Simulation summary

Calculations on La₂MnN₄ (lanthanum manganese nitride) in Pnma with r²SCAN yield a plasma frequency of 1.12 eV, a r.m.s. Fermi speed of 1.62 ×10⁵ m/s, a λ × ρ0 of 67.0 ×10⁻¹⁶ Ω m², a minimum plasma energy ħω_p of 1.01 eV, a maximum plasma frequency of 1.24 eV and a resistivity × MFP along the best axis of 56.4 ×10⁻¹⁶ Ω m².
Calculations on Sc₂Ni₂Cu intermetallic in P4/mbm with r²SCAN yield a plasma frequency of 4.13 eV, a r.m.s. Fermi speed of 3.80 ×10⁵ m/s, a λ × ρ0 of 12.0 ×10⁻¹⁶ Ω m², a minimum plasma energy ħω_p of 4.08 eV, a maximum plasma frequency of 4.24 eV and a resistivity × MFP along the best axis of 11.0 ×10⁻¹⁶ Ω m².
With r²SCAN, we obtain for Nb₆SnBi intermetallic in Pm3̄ a plasma frequency of 2.94 eV, a r.m.s. Fermi speed of 2.24 ×10⁵ m/s and a λ × ρ0 of 15.4 ×10⁻¹⁶ Ω m².
Calculations on Ti₄Ta₂Al₃N₃ (titanium tantalum aluminum nitride) in C2/c with r²SCAN yield a plasma frequency of 3.61 eV, a r.m.s. Fermi speed of 4.72 ×10⁵ m/s, a λ × ρ0 of 18.4 ×10⁻¹⁶ Ω m², a minimum plasma energy ħω_p of 1.57 eV, a maximum plasma frequency of 4.28 eV and a resistivity × MFP along the best axis of 13.3 ×10⁻¹⁶ Ω m².